## reaction Mo(CH2CHCH2)Cp(CO)2* → Mo(cyclo[CCHCHCHCH])(CH2CHCH2)(CO)2* + H* on Mo(111)
harmonic transition-state theory on rev-vdW-DF2 results
remark: this method missed its lab check on barriers
log10 k_fwd (s⁻¹) at 200 °C: 8.2
log10 k_fwd (s⁻¹) at 300 °C: 9.0
log10 k_fwd (s⁻¹) at 400 °C: 9.7
lg(k_rev/s⁻¹) at 300 °C, site-normalised, unit coverages: 6.6